r²SCAN-L run on HfCoNiSi3 in R3m, at 8 GPa finished: density of states within about 0.2 eV of the Fermi level = 0.327 states/eV per atom
GFN1-xTB (tight binding) run on Sn2GeSi in C2/m finished: volume = 27.2 Å³/atom
HSE06@PBE run on ZnSiN2 in R-3m, at 4 GPa finished: calculated band gap = 3.76 eV
GGA-PBEsol run on Ga4SiO8 in C2/m, +4.5% biaxial strain in the (001) plane finished: energy relative to the unstrained cell = 42.70 meV/atom, mean in-plane stress, positive in tension = 13.92 GPa
BLYP run on Fe-Pb compound FePb2 in Fmmm finished: magnetic moment = 0.00 μB/atom
PET-MAD-S 1.6+D3(BJ) (machine-learned potential) run on BiSb3Se6 in Pm finished: volume = 27.5 Å³/atom
SOGGA run on Ba2Cu2HfSeS4 in C2/m finished: calculated band gap = 0.00 eV
rVV10 run on Sn4TiS4Se6 in P3m1, at 1 GPa finished: lowest optical phonon at the zone centre (negative if imaginary) = -38.83 cm⁻¹